Computed values

Q: What does PBEsol on HSE06 geometries give for the Tc_Sn defect in rutile O₂Sn (space group P4₂/mnm) (charge +1, spin 1, about C2h symmetry, nucleus: Sn with 6 O at 2.05 to 2.13 Å, 3.2 Å from the atom with the most spin, mean of 2 alike) (remark: the isotropic part lacks core polarization)?
A: The isotropic ¹¹⁹Sn hyperfine coupling constant A_iso is -483 MHz and the A_dip(¹¹⁹Sn) (A∥ = A_iso + 2A_dip) is -8.74 MHz.